| crystal | space group | case | theory | remark | electronic DOS in a window of about ±0.2 eV centered on the Fermi energy [states/eV per atom] |
|---|---|---|---|---|---|
| In3Ga2Sn2 | C2/m | (100) surface, 10.2 Å film | r2SCAN+SOC | - | 0.509 |
| (100)-oriented YPt5Al2 surface | I4/mmm, #139 | film thickness 4.1 Å | optB88-vdW | doubtful | 0.502 |